crystal  case  functional  remark  ΔWF upon coating [eV]
bare (111)-oriented copper surface  ordered monolayer of the carboxylic acid C7H6O2 (R-COOH → RCOO* + ½ H2, R = phenyl), 5.21 molecules per nm², 2 per cell  BEEF-vdW on rev-vdW-DF2 geometries  this kind of calculation missed its lab check; such changes were mostly too negative  -1.52